compound, case, functional, remark, "q(EF = E_VBM), GaAs [e]", lowest-energy charge state with the Fermi level at the GaAs CBM [e]
As at the Ga site near the GaAs(110) interface with HfO₂ on top, "depth 1.1 Å into GaAs from interface 2 (bottom GaAs(110)/HfO₂ interface), bonded to 3 As and 1 O", r2SCAN, one site in one model; shallow levels aren't counted; includes a wider rearrangement of the stack; the defect moves or rebonds away from this site, 0.00, -2
As vacancy near the Al₂O₃/GaAs(001) interface with As termination, "distance from interface 1 0.7 Å, within GaAs, upper (001) face ending in As and adjoining Al₂O₃", r2SCAN, one site in one model; shallow levels aren't counted; includes a wider rearrangement of the stack; the defect moves or rebonds away from this site, 0.00, -1